Computed values

| crystal | symmetry | system | experiment | method | remark | result |
|---|---|---|---|---|---|---|
| In | Im-3m | (110) surface, 15.7 Å film | In (tetragonal, In type, I4/mmm): work function = 4.08 eV | LDA | - | work function 4.0 eV |
| Zn4S2SeTe | Cm, #8 | (010) slab, d_slab = 6.1 Å | - | LDA | - | ionisation energy 5.8 eV |
| CoPt2Cu | Pmmm, #47 | (110) slab, d_slab = 8.6 Å | - | GGA-PBEsol | - | total magnetic moment per atom 0.7 μ_B/atom |
| TlSe | P63/mmc, #194 | (10-10) slab, d_slab = 9.0 Å | - | MACE-MPA-0 (machine-learned potential) | - | γ_surf 0.1 J m⁻² |
| TaNbRu2 | P4/mmm, #123 | - | - | GGA-PBEsol | - | N(E) within ~0.4 eV of E_F 0.836 states/eV per atom |
| CuO | F-43m | - | - | GGA-PBE | - | N(E) within ~0.4 eV of E_F 1.068 states/eV per atom |
| GaAl4P4As | R3m, #160 | - | - | r²SCAN | - | m_h* (harmonic average over directions) 0.346 mₑ |
| 1T-NiTe2 | - | Mn substitutional on Ni, 1 in every 9 substituted | - | GGA-PBE | doubtful: it includes the strain energy of another functional's geometry | ΔE_sub 0.3 eV |